First-principles data

formula & space group & case & functional & result \\
\hline
ordered In$_{1.5}$Ga$_{0.5}$NAs & Cmm2, orthorhombic & - & r²SCAN+rVV10 & density of states within about 0.4 eV of the Fermi level 0.140 states/eV per atom \\
D022 NbNi$_{3}$(100) slab & - & 3.6 Å thick layer & r2SCAN & calculated band gap 0.00 eV \\